With HSE06, we obtain for a vacancy of C next to interstitial H in 3C-SiC (F-43m) (in its lowest form at each charge) (remark: not checked against measurements) a change in formation energy at a hydrostatic volume change of -1.5% (charge 0) of 23 meV, a change in formation energy at a hydrostatic volume change of +1.5% (charge 0) of -31 meV, a change in formation energy at -1% strain under uniaxial stress along [110] in the most favourable orientation (charge 0) of -165 meV and a change in formation energy at +1% strain under uniaxial stress along [110] in the most favourable orientation (charge 0) of -65 meV. With RPBE//rev-vdW-DF2, we obtain for the reaction Co(CO)4(g) + 2 SiHCl3(g) + 2 H2(g) → CoSi2(s) + 4 CO(g) + 6 HCl(g) (remark: this method missed its lab check, putting depositions too far uphill) an electronic reaction energy of 5.22 eV, a reaction free energy with each gas at 1 bar (200 °C) of 1.84 eV, a reaction free energy with each gas at 1 bar (300 °C) of 1.18 eV and a reaction free energy with each gas at 1 bar (400 °C) of 0.52 eV.